Calculated properties

compound & symmetry & system & functional & remark & result \\
\hline
tetragonal GeO$_{2}$ & - & As$_{\mathrm{Ge}}$–N$_{\mathrm{O}}$ complex, charge +1, spin 1/2, about Cs symmetry, nucleus: N with 1 As at 1.88 Å and 2 Ge at 1.93 to 1.97 Å, part of the defect and with the most spin & r²SCAN on HSE06 geometries & - & ¹⁴N nuclear quadrupole coupling constant 3.03 MHz; site spin magnetisation (Voronoi-cell integration) 0.863 electrons \\
the reaction RuOF4* → RuOF3* + F* on Ru(0001) precovered with 23.6 B per nm² & - & 1.02 nm² cell & r²SCAN+rVV10//rev-vdW-DF2 & the same calculation in rev-vdW-DF2 missed its lab check on clean surfaces' barriers; it may split as it lands; the layer has a lower arrangement that the search missed; the search may have missed a lower arrangement of the layer & energy barrier for the surface reaction from the adsorbed initial state 0.51 eV \\
diffusion of the interstitial F along the coincidence interface of tetragonal MoSi2(110) with Ta-terminated WC-type TaN(0001) & - & matched at 4:9 surface cells, rotated by 0.1°, TaN strained by 2.8% and 2.5% & r²SCAN & this method missed its lab check; an idealized interface & diffusion barrier along [$\bar{1}$11] 2.45 eV; migration barrier in the plane, perpendicular to [$\bar{1}$11] 2.45 eV; migration barrier along the easiest direction, referenced to bulk 1.98 eV; migration barrier in the easiest direction minus the bulk's, plus the segregation energy -1.97 eV \\
amorphous SiO2 with 2.1 OSiMe3 and 2.1 OH per nm² & - & etch step (*O)3Si(OH) + HF(g) + HF(g) → (*O)3SiF + HF(g) + H2O(g) (HF replacing OH, with a second HF as the proton's relay), at the Si that starts bonded to O at 1.60, O at 1.61, O at 1.62 and O at 1.65 Å, whose 1.62 Å bond breaks, 1.45 nm² cell & HSE06-D3(BJ)//r²SCAN+rVV10 with a CCSD(T) cluster correction & r2SCAN+rVV10 missed its lab check on barriers; one patch of a glass that a learned potential made; one site of one small amorphous model & barrier height ΔE‡ above the adsorbed pre-reaction complex 1.00 eV; energy of the transition state with respect to the infinitely separated reactants 0.06 eV; reverse barrier from the adsorbed products 0.92 eV; effective activation energy E$_{a}$,eff (largest rise from any state to any subsequent state, desorption included) 1.00 eV \\
In on Nb's site in amorphous Ni60Nb40 & - & mean over sites & RPBE on r²SCAN geometries & not checked against measurements; a learned potential made the glass; only 2 sites gave a value & site-substitution energy against elemental bulk In and Nb 0.32 eV \\
monoclinic HfO2 & P21/c & Rh on Hf's site, charge -2, spin 1/2, about C1 symmetry, nucleus: O with 2 Hf at 1.99 to 2.09 Å and 1 Rh at 2.02 Å, 2.02 Å from the atom with the most spin & HSE & - & principal component of A(¹⁷O) with the smallest absolute value -2.97 MHz; ¹⁷O A-tensor eigenvalue of intermediate magnitude -3.13 MHz; ¹⁷O principal hyperfine coupling constant (largest in magnitude) -4.91 MHz; core contribution to the ¹⁷O Fermi contact term -0.20 MHz \\
wurtzite GaN with Be on 4.17% of the cation sites and Si on 4.17% of the cation sites & - & stress-free, one quasi-random Ga44Be2Si2N48 cell & r²SCAN+rVV10 & - & effective coordination number of N 3.9; average bond length of N 1.923 Å \\
SrO & Fm-3m & (211) surface, 15.8 Å slab, with a stepped cut in a cell of 7.30 × 8.94 Å & r²SCAN & may depend on the slab's thickness; may be a surface state & ionization potential (IP) of the highest occupied state 3.46 eV \\
WC & P-6m2 & WC-type structure, in biaxial tension in (10-10), equal strains in the plane, free along its normal & r²SCAN & past the first instability in r2SCAN & ΔV/V$_{0}$ at 12% biaxial strain 18.8 %; ΔV/V$_{0}$ at 14% biaxial strain 22.0 %; ΔV/V$_{0}$ at 16% biaxial strain 25.1 %; ΔV/V$_{0}$ at 17% biaxial strain 26.6 %; ΔV/V$_{0}$ at 18% biaxial strain 27.4 % \\
transition state of the gas-phase addition Mo((CH3)3CN)2Cl2 + H2O → Mo((CH3)3CNH)((CH3)3CN)(OH)Cl2 & - & reaction path with spin multiplicity 1 & ωB97X-D3(BJ) & - & imaginary frequency ν‡ (absolute value) 1438 1/cm; Hirshfeld partial charge summed over the first reactant's atoms 0.13 e \\
ordered In$_{0.25}$Al$_{0.75}$As & P$\bar{4}$3m, cubic & Hf$_{\mathrm{In}}$ center, atomically ordered alloy, growth limit most favourable to defect formation, hafnium and indium chemical potentials of -1.52 and 0 eV, respectively, measured from the elements & r²SCAN with HSE06 band edges + a polaron self-interaction correction & not checked against measurements & defect formation energy at the valence band maximum (q = 0) 2.43 eV \\
ordered In$_{0.25}$Al$_{0.75}$P & P$\bar{4}$3m, cubic & Ar$_{\mathrm{i}}$ center, chemically ordered alloy & r²SCAN & - & QTAIM charge of the Ar atom with the defect in the +2 charge state -0.11 e; QTAIM charge of the Ar atom with the defect in the 0 charge state -0.22 e \\
surface step (CH₃)₂NNH₂* → N(CH₃)₂* + NH₂* on Rh (111) precovered by 1.9 (EtCp) per nm² & - & surface cell area 1.57 nm² & harmonic transition-state theory on r²SCAN+rVV10//rev-vdW-DF2 & the same calculation in rev-vdW-DF2 missed its lab check on clean surfaces' barriers; any barrier to entering the layer is left out; the slab's lower magnetic state isn't used; may be too fast, as any rise to the separated fragments isn't counted & log₁₀ of the reaction probability per gas-surface collision at 300 °C, without blocking by the layer 0.0 \\
amorphous gallium-zinc oxide (5:1 Ga:Zn) & - & O atom (bonded to 3 Ga; 3.99 Å from the defect) (the higher in coupling of 2 such) at interstitial H (charge +1; as a hydroxyl; nearest metals Ga at 2.3 Å, Ga at 2.4 Å, Ga at 2.5 Å, Ga at 2.6 Å and Ga at 3.4 Å) & HSE06 on r²SCAN geometries & such values missed their lab check; a learned potential made the glass; includes a lasting rearrangement of the glass & ¹⁷O NMR quadrupolar coupling parameter C_Q 5.81 MHz \\
amorphous In-Ga-Zn oxide (In:Ga:Zn = 4:1:1) & - & Zn atom (neighbours O at 1.91, 1.94, 1.96 and 2.08 Å; nearest metal In at 3.00 Å), defect-free, quenched sample 5 & HSE06 ΔSCF on r²SCAN geometries & not checked against measurements; a learned potential made the glass & Zn 2p core-level shift (CLS) from the mean Zn binding energy in the pristine film 0.09 eV \\
ordered GeSe$_{0.25}$S$_{0.75}$ & P$\bar{1}$, triclinic & Cd$_{\mathrm{Ge}}$ center, ordered compound, not a random alloy, Wyckoff site 2i, 3 × S at d$_{avg}$ = 2.44 Å & HSE & - & nearest-neighbour Cd–S distance, charge state 0 2.56 Å; cadmium displacement from the lattice site in the 0 charge state 0.33 Å; nearest-neighbour Cd–S distance, charge state -2 2.64 Å; cadmium displacement from the lattice site in the -2 charge state 0.34 Å \\
clean Ag(111) & - & ordered monolayer of the sulfonic acid C6H6O3S (R-SO3H → RSO3* + ½ H2, R = phenyl) & optB88-vdW on rev-vdW-DF2 geometries & this kind of calculation missed its lab check & grafting density giving the lowest per-molecule energy (of 3.47, 3.97 and 4.63) 4.63 molecules/nm² \\
amorphous indium-gallium oxide (1:2 In:Ga) & - & O atom (bonded to 1 In and 3 Ga; 3.90 Å from the defect) at interstitial H (charge -1; as a hydroxyl; nearest metals Ga at 2.4 Å, Ga at 2.6 Å, In at 2.6 Å, Ga at 2.7 Å and In at 3.0 Å) & r²SCAN & such values missed their lab check; a learned potential made the glass; metals trap two of the electrons, and in HSE06 such forms are almost never as stable as charge +1 & ¹⁷O NMR quadrupolar coupling parameter C_Q 2.56 MHz; EFG asymmetry parameter η 0.67 \\
4H-SiC & P63mc & C on Si's site next to a vacancy of Si, 4H polytype, charge -2, Cs symmetry, local vibrational mode: the highest of 4 found about its light atoms, mostly of atoms other than the defect's C, in a phonon gap & RPBE at r²SCAN's lattice & its lab check passed, but had no case like this; the ground state's spin is unsure; further local modes may be missing & harmonic wavenumber 711 1/cm \\
clean Ni(111) & - & N atom (in C2H6N; bonded to 2 C, and to 2 Ni of the surface) of the adsorbed product of the step Ti(NMe2)4 → Ti(NMe2)3* + NMe2*, surface coverage 1.20 nm⁻² & r²SCAN+rVV10 & the product may have lower forms & N-C bond distance 1.46 Å; N–Ni bond length to the surface 1.97 Å; height above the topmost non-hydrogen atom of the adsorbate-free surface 1.7 Å \\
hydroxyl-terminated α-Al$_{2}$O$_{3}$(0001) at a bridging OH coverage of 15.3 nm⁻² & - & O atom (in a molecule with no bond to the surface; bonded to C; one of 3 alike) of intact adsorbed tricarbonyl(2,3-dimethylbutadiene)ruthenium, surface coverage 0.73 nm⁻² & PBEsol ΔSCF on r²SCAN+rVV10 geometries & not checked against measurements & core-level O 1s binding-energy shift (relative to O bonded to C in gaseous Ru(dmbd)(CO)3) -1.22 eV \\
fluorinated rutile TiO2(110), with 5.2 terminal F and 5.2 bridging F per nm² & - & etch step *TiF + *O + HF(g) + H2O(g) → *TiF-F + *O-H + H2O(g) (HF splitting its H-F bond over TiF and O, with H2O as the proton's relay), 1.15 nm² cell & r²SCAN+rVV10 & not checked against measurements; sensitive to the slab's thickness; the surface is metastable, as it has a lower form & pre-reaction coadsorption energy of both molecules, negative when bound -0.88 eV; overall reaction energy, separated reactants to separated products 0.63 eV \\
As-terminated GaAs(001) capped with Al$_{2}$O$_{3}$ & - & As atom (bonded to 1 Al at 2.38 Å, 1 As at 2.48 Å and 2 Ga at 2.48 to 2.53 Å; 2.5 Å from the defect's centre; 1.4 Å into the GaAs from the interface) at an As dangling bond (backed by two Ga and one As) (charge -1; 1.2 Å into the GaAs from the interface) in a stack & HSE06 ΔSCF & atoms' shifts narrowly missed their lab check; one small model of the interface & As 3d binding energy minus its average over interior sites of the GaAs without the defect -0.03 eV \\
RuCl₄* + Al* → RuCl₃* + AlCl* on RuAl(100) (Al termination, precovered with 14.9 Al per nm²) & - & surface cell area 1.07 nm² & harmonic transition-state theory on RPBE//rev-vdW-DF2 & an adsorbed state may be short-lived; the layer is metastable; the barrier may be too low, as DFT didn't follow the whole path; only an estimate, as no saddle converged; may be too fast, as any rise to the separated fragments isn't counted; further bonds break past the saddle & base-10 logarithm of the per-site forward rate constant in s⁻¹ at 200 °C and unit coverages 5.9; base-10 logarithm of the per-site forward rate constant in s⁻¹ at 300 °C and unit coverages 7.2; base-10 logarithm of the per-site forward rate constant in s⁻¹ at 400 °C and unit coverages 8.0 \\
clean Ge(001)-(2×1) surface & - & reaction SiH2I2(g) → SiH2I* + I* (dissociative adsorption; the two halves go to facing atoms of two dimer rows) at whichever two nearby dimer atoms give the lowest path (bare Ge and bare Ge), cell cross-section 2.56 nm² parallel to the surface & r²SCAN+rVV10 & not checked against measurements & adsorption energy prior to reaction, negative for binding -0.75 eV; reaction energy ΔE, separated reactants → product -2.02 eV; reaction energy ΔE, separated reactants → product, at the most favorable site found -2.33 eV \\
B* on Mo(100) & - & 1.3 boron atoms per square nanometre, energetically most favourable site & rev-vdW-DF2 & this method missed its lab check on pure metals & reaction energy ΔE of BH$_{3}$(g) → B(ads) + 3/2 H$_{2}$(g) (ΔE < 0 exothermic) -2.32 eV \\
Ti$_{2}$N & P4$_{2}$/mnm, tetragonal & S$_{\mathrm{i}}$ center, most stable, S-for-N kick-out, S surrounded by 6 Ti, host N relaxed off lattice sites, μ_S from H$_{2}$S with loss of H$_{2}$ & PBEsol on rescaled r²SCAN geometries & not checked against measurements; the lowest interstitial has a host atom off its site, which may take a high barrier to reach; in the undisturbed crystal it would dissolve less, bind to vacancies more strongly and perhaps move faster & solution energy E$_{sol}$ excluding zero-point energy -0.05 eV; E$_{sol}$ incl. r2SCAN ZPE -0.10 eV \\
adsorbed MoO$_{2}$Br$_{2}$ on the Mo–Si-terminated t-MoSi$_{2}$(110) surface (t = tetragonal) & - & - & r²SCAN+rVV10//rev-vdW-DF2 & the same calculation in rev-vdW-DF2 missed its lab check on binding energies & ΔG of adsorption at 200 °C and a pressure of 10 Pa, harmonic adsorbate model -2.74 eV; ΔG of adsorption at 300 °C and a pressure of 10 Pa, harmonic adsorbate model -2.44 eV; ΔG of adsorption at 400 °C and a pressure of 10 Pa, harmonic adsorbate model -2.15 eV \\
HfF$_{4}$(100) surface with one added formula unit of HfF$_{4}$ & - & reaction Hf(OCH3)2* + 2 F* → HfF2(OCH3)2(g) at the added Hf atom (originally bonded to 6 F), simulation cell with a 1.52 nm² cross-section parallel to the surface & ωB97M-V//r²SCAN+rVV10 & not checked against measurements & desorption energy of the etching product 2.94 eV \\
hexafluorobutadiene adsorbed on bare hexagonal La2O3(0001) & - & coverage 0.83 per nm², reacted: split into 3 × F (on La) and C4F3 (on La and O), 3 C-F bonds opened & r²SCAN+rVV10 & not checked against measurements; other products may be lower & adsorption energy of the reacted state relative to the gas-phase molecule (negative if exothermic) -5.52 eV \\
second transition state in the aqueous cleavage of the Si-H bond of SiH(GeH3)2-H (a cluster model of SiGe) by F⁻ with NH4⁺ & - & 3 further explicit waters, etchant at 1 mol/L, its parts already together, associative path; at this point: Si-H breaks and H transfer & ωB97M-V/SMD//B3LYP-D4 & - & Si–H(leaving group) Wiberg bond index 0.25; IAO net charge q(Si) of the central atom 0.68 e; net atomic charge of the leaving H from IAO population analysis -0.23 e \\
amorphous indium-zinc oxide (1:1 In:Zn) & - & Zn atom (bonded to 4 O; 2.39 Å from the defect) at interstitial H (charge -1; as H on metal; nearest metals Zn at 1.6 Å, In at 2.0 Å, Zn at 2.4 Å, Zn at 2.7 Å and Zn at 3.1 Å) & HSE06 on r²SCAN geometries & such values missed their lab check; a learned potential made the glass; usually not the lowest form at this charge; includes a lasting rearrangement of the glass & ⁶⁷Zn C_Q -22.6 MHz \\